DFT results

* orthorhombic K₂Ni₃S₄ in Fddd, No. 70: r2SCAN meta-GGA incompressibility 31 GPa